Crystal  Symmetry  Theory  Widening by evGW0 of the gap by G0W0 [eV]
8H-CSi  No. 186  derived from evGW0 from r²SCAN and from G0W0@r²SCAN  0.07